Task: estimate the GGA-PBEsol result for AgAl4 in I4/mmm (remark: doubtful).
Answer: density of states within about 0.2 eV of the Fermi level 0.332 states/eV per atom

Q: What does r²SCAN give for the CdBiSb (11-20) surface in P3m1 (film 8.5 angstroms in thickness)?
A: The density of states within about 0.2 eV of the Fermi level is 0.193 states/eV per atom.

Q: What does HSE give for the (110) surface of LaAgZn2 in Fm-3m (7.2 Å film)?
A: The density of states within about 0.2 eV of the Fermi level is 0.671 states/eV per atom.

Task: estimate the rev-vdW-DF2 result for the (100) surface of TiBi2 in Fddd (4.3 Å film) (remark: doubtful).
Answer: density of states within about 0.2 eV of the Fermi level 0.790 states/eV per atom

Task: estimate the v2-sregTM result for SrCaAg3 in Cmcm.
Answer: density of states within about 0.2 eV of the Fermi level 0.469 states/eV per atom

Q: What does HSE give for Sc2S in P63/mmc?
A: The density of states within about 0.2 eV of the Fermi level is 1.212 states/eV per atom.

Task: estimate the vdW-DF2 result for Mg3Au4Zn in P4/mmm.
Answer: density of states within about 0.2 eV of the Fermi level 0.263 states/eV per atom

Q: What does r²SCAN give for the Ti2WCu4Al (001) surface in P21/m (film 11.3 angstroms in thickness)?
A: The density of states within about 0.2 eV of the Fermi level is 0.709 states/eV per atom.

Task: estimate the GGA-PBEsol result for the Ba2AgO4 (001) surface in I4/mmm (film 19.3 angstroms in thickness).
Answer: density of states within about 0.2 eV of the Fermi level 0.297 states/eV per atom

Task: estimate the HSEsol result for the SrAuCuGe2 (100) surface in I-4m2 (film 10.9 angstroms in thickness) (remark: doubtful).
Answer: density of states within about 0.2 eV of the Fermi level 0.393 states/eV per atom

Q: What does HSE12s give for Ti3Ir2NiInAl2 in Amm2?
A: The density of states within about 0.2 eV of the Fermi level is 0.107 states/eV per atom.

Task: estimate the GGA-PBEsol result for Ru2RhNi2Al5 in P4mm.
Answer: density of states within about 0.2 eV of the Fermi level 0.471 states/eV per atom, shear modulus (Hill average) 107.8 GPa, Young's modulus (Hill average) 273.4 GPa, elastic constant C11 302.8 GPa, elastic constant C12 151.2 GPa and elastic constant C13 130.7 GPa

Q: What does r2SCAN+rVV10 give for V2Mn3Al in P4/mmm (remark: doubtful)?
A: The density of states within about 0.2 eV of the Fermi level is 0.417 states/eV per atom, the spin polarisation near the Fermi level is 25.51 % and the largest spin moment on one atom is 3.108 μB.

Q: What does HSE give for FeCo5 in P-62m (remark: doubtful: the cells may be in different spin or electronic states, so their differences needn't come from the stated change)?
A: The density of states within about 0.2 eV of the Fermi level is 0.481 states/eV per atom, the spin polarisation near the Fermi level is -58.91 % and the largest spin moment on one atom is 3.075 μB.

Q: What does vdW-DF2 give for the (10-10) surface of PdNi5 in P-3m1 (4.4 Å film)?
A: The density of states within about 0.2 eV of the Fermi level is 1.773 states/eV per atom, the spin polarisation near the Fermi level is -81.48 % and the largest spin moment on one atom is 0.846 μB.

Q: What does HSE give for a (110)-oriented film of PdNi4 (thickness ≈ 9 Å, indexed as {100} in the underlying cubic cell, Pt substituted for the outermost Pd) (remark: doubtful: the run may have ended in a false, metastable or unconverged electronic or spin state)?
A: The density of states within about 0.2 eV of the Fermi level is 0.233 states/eV per atom, the spin polarisation near the Fermi level is -16.47 % and the largest spin moment on one atom is 1.296 μB.

Q: What does mBEEF give for the YNiIn2 (001) surface in Cmcm (film 14.5 angstroms in thickness)?
A: The density of states within about 0.2 eV of the Fermi level is 0.683 states/eV per atom.

Task: estimate the r2SCAN+rVV10 result for the (110) surface of V4W3Mn in P4/mmm (4.2 Å film).
Answer: density of states within about 0.2 eV of the Fermi level 1.400 states/eV per atom

Q: What does r2SCAN+D3(BJ) give for a sheet of Zr3VS8 in R-3m (1 layer)?
A: The density of states within about 0.2 eV of the Fermi level is 0.280 states/eV per atom, the spin polarisation near the Fermi level is 99.23 % and the largest spin moment on one atom is 1.157 μB.

Task: estimate the r²SCAN result for the Ti4SnTe8 (001) surface in F-43m (film 16.9 angstroms in thickness).
Answer: density of states within about 0.2 eV of the Fermi level 0.365 states/eV per atom, spin polarisation near the Fermi level 69.54 % and largest spin moment on one atom 1.031 μB

Q: What does vdW-DF3-opt2 give for a (010)-oriented film of CrRh2 (~14 Å thick ({10-10} of the parent hexagonal lattice))?
A: The density of states within about 0.2 eV of the Fermi level is 1.341 states/eV per atom.

Q: What does HSE give for the BaAg2GaSn (100) surface in P4/nmm (film 11.8 angstroms in thickness)?
A: The density of states within about 0.2 eV of the Fermi level is 0.458 states/eV per atom.

Task: estimate the r²SCAN result for the CaCu2Al2 (100) surface in P4/nmm (film 6.2 angstroms in thickness) (remark: doubtful).
Answer: density of states within about 0.2 eV of the Fermi level 0.428 states/eV per atom

Task: estimate the BEEF-vdW result for BaAuO2 in R-3m.
Answer: density of states within about 0.2 eV of the Fermi level 1.562 states/eV per atom and mean Fermi velocity 1.460 10⁵ m/s

Q: What does LDA give for CuGeSiP3 in Cm?
A: The density of states within about 0.2 eV of the Fermi level is 0.081 states/eV per atom.

Task: estimate the r²SCAN result for the TaW (110) surface in Fd-3m (film 4.5 angstroms in thickness).
Answer: density of states within about 0.2 eV of the Fermi level 0.969 states/eV per atom

Task: estimate the LDA result for a two-dimensional crystal of FeTaTe3 in P21/m (1-layer slab).
Answer: density of states within about 0.2 eV of the Fermi level 0.415 states/eV per atom and largest spin moment on one atom 1.864 μB

Q: What does BEEF-vdW give for Zr2Ge in P4/nmm?
A: The density of states within about 0.2 eV of the Fermi level is 0.687 states/eV per atom.

Q: What does r2SCAN+SOC give for the TaTcIrAl (110) surface in F-43m (film 13.1 angstroms in thickness)?
A: The density of states within about 0.2 eV of the Fermi level is 0.373 states/eV per atom.

Q: What does r²SCAN give for the Pt2Ni3Al5 (101) surface in P4/mmm (film 11.6 angstroms in thickness)?
A: The density of states within about 0.2 eV of the Fermi level is 0.411 states/eV per atom.

Task: estimate the GGA-PBEsol result for Co4Cu3 in R-3m.
Answer: density of states within about 0.2 eV of the Fermi level 0.685 states/eV per atom, spin polarisation near the Fermi level -52.48 %, shear modulus (Hill average) 90.74 GPa, Young's modulus (Hill average) 236.9 GPa, elastic constant C11 368.7 GPa and elastic constant C12 143.8 GPa

Task: estimate the GGA-PBEsol result for FeRhPd in P4/nmm.
Answer: density of states within about 0.2 eV of the Fermi level 1.068 states/eV per atom, spin polarisation near the Fermi level 2.17 %, shear modulus (Hill average) 98.64 GPa, Young's modulus (Hill average) 255.8 GPa, elastic constant C11 372.1 GPa and elastic constant C12 100.7 GPa